Computed values

NaSr2CrO4(SO4)(OH) (space group P3121) / PBEsol / magnetization M: 0.0 μB/atom
AgBaNaSiO4 (space group P212121) / r2SCAN / magnetization M: 0.0 μB/atom
Pb3AgF8 (space group P4/mbm) / HSE06+D3 / magnetization M: 0.0 μB/atom
Ni21In2P6 (space group Fm-3m) / r2SCAN / magnetization M: 0.0 μB/atom
Hf16PdMg15N32 (space group I-4m2) / r2SCAN / magnetization M: 0.0 μB/atom
Al2GaScO6 (space group P21/m) / r2SCAN / magnetization M: 0.0 μB/atom
InSc3Cu3Ba3O12 (space group I222) / r2SCAN+U (remark: the magnetic order is undecided) / magnetization M: 0.1 μB/atom
ZrHfSc2CN3 (space group R3m) / r2SCAN / magnetization M: 0.0 μB/atom